DFT results

formula	method	remark	singlet–triplet gap (ET − ES) [kJ/mol]
gaseous Pt(MeCp)(NH2)3	ωB97M-V//ωB97X-D3(BJ)	a ground state's spin is unsure	37.6
gaseous NiH(SH)Cl2	ωB97M-V//ωB97X-D3(BJ)	spin-contaminated; a species has a lower, rearranged form	0.4